DFT results

tetragonal CuHg<sub>2</sub>GaTe<sub>4</sub> (I-42m, no. 121); DFT (PBEsol); computed gap between the highest occupied and lowest unoccupied levels 0.000 eV
orthorhombic MoP<sub>2</sub> (Cmc2<sub>1</sub>, no. 36), Y<sub>Mo</sub>, site fraction 1/12; DFT (r2SCAN); unit-cell parameter a 3.214 angstrom; b 11.30 angstrom; c lattice constant 5.031 angstrom; average bond length at the dopant site (7 nearest neighbors) 2.668 angstrom; volumetric strain based on volume per atom 3.129 %
Sc2PdAg (Fm-3m), neutral Sc-on-Pd antisite, 32-atom cell; DFT (PBEsol); density of states within about 0.4 eV of the Fermi energy 0.930 states/eV per atom
tetragonal CuGa<sub>4</sub>AlTe<sub>8</sub> (P-42m, no. 111), neutral Te<sub>i</sub>, 28-atom cell, μ<sub>i</sub> = μ<sub>i</sub>(pure element); DFT (r2SCAN); formation energy 2.54 eV